When the reaction [CO2]H* + RuO4 → [CO2]ORuO2(OH)* at a full inhibitor layer of HCOOH (bound by HCOOH → CHO2* + ½ H2; 7.6 per nm²) on Ru (0001), bare (1.57 nm² cell, gas at 10 Pa) is calculated with transition-state theory on r2SCAN+rVV10 (remark: not checked against measurements; with estimated vibrations), the log10 of the net turnover frequency in s⁻¹ at 150 °C, neglecting competing reactions is 0.6, the log10 of the net turnover frequency in s⁻¹ at 250 °C, neglecting competing reactions is 3.0 and the log10 of the net turnover frequency in s⁻¹ at 350 °C, neglecting competing reactions is 3.7.
When the reaction [C2H3O2]* + Mo(MeCp)(CO)2(NO) → [C2H3O2]Mo(MeCp)(CO)(NO)* + CO (Mo(MeCp)(CO)2(NO) = dicarbonyl(methylcyclopentadienyl)(nitrosyl)molybdenum) at a full inhibitor layer of acetic acid (bound by AcOH + NH2* → C2H3O2* + NH3; 4.3 per nm²), less one molecule per cell, on amorphous Si3N4 surface with 4.3 NH2 nm⁻² and 4.3 NH nm⁻² (1.16 nm² cell, gas at 10 Pa) is calculated with transition-state theory on rev-vdW-DF2//r2SCAN+rVV10 (remark: not checked against measurements; its edge-sharing tetrahedra may be unusually reactive; one patch of a glass that a learned potential made; the slab has a lower form; with estimated vibrations), the log10 of the net turnover frequency in s⁻¹ at 150 °C, neglecting competing reactions is -12.7, the log10 of the net turnover frequency in s⁻¹ at 250 °C, neglecting competing reactions is -10.5 and the log10 of the net turnover frequency in s⁻¹ at 350 °C, neglecting competing reactions is -8.9.